Simulation summary

Within r²SCAN, tetragonal CMo2Si2Th in P4/mmm, No. 123 is found to have a real part of the dielectric function at 633 nm of -0.76 and an imaginary part of the dielectric function at 633 nm of 23. Within r²SCAN, Rh2Pt3Cu in P4/mmm is found to have a real part of the dielectric function at 633 nm of -24 and an imaginary part of the dielectric function at 633 nm of 25. AlSn4 in P2/c was studied in r²SCAN, where its real part of the dielectric function at 633 nm equals -32 and its imaginary part of the dielectric function at 633 nm equals 25. tetragonal AuCaCuGa2 in I-4m2, No. 119 was studied in r²SCAN, where its real part of the dielectric function at 633 nm equals -14 and its imaginary part of the dielectric function at 633 nm equals 13.